Calculated properties

Within GGA-PBEsol, substitutional Hf on the Ta site at the 1/2⟨111⟩ screw dislocation in Ta (Im-3m, cubic) (b = 1/2⟨111⟩, line direction ⟨111⟩, defect spacing of 8.5 Å along the line) is found to have a nearest-neighbor distance of Hf at the dislocation core of 2.82 Å, a Löwdin charge on Hf at the dislocation core of -0.08 e, a distance of the lowest-energy site from the dislocation core centre of 1.4 Å and a Voronoi excess volume of its most favourable core site before segregation of 2.5 %.